{"compound": "(101) Ti4Fe5Ga surface", "space_group": "P4/mmm, No. 123", "system": "5.7 Å thick film", "method": "r2SCAN+rVV10", "remark": "doubtful", "net moment [μB per atom]": 0.65}
{"compound": "Sr2CrNbO6", "space_group": "Fm-3m", "method": "LDA+U", "remark": "not the ground state", "net moment [μB per atom]": 0.30}
{"compound": "BaLaNiRuO6", "space_group": "I-4", "system": "(100) surface, 8.3 Å film", "method": "PBEsol", "net moment [μB per atom]": 0.40}
{"compound": "TaFeTe2", "space_group": "P3m1, No. 156", "method": "r2SCAN+rVV10", "net moment [μB per atom]": 0.24}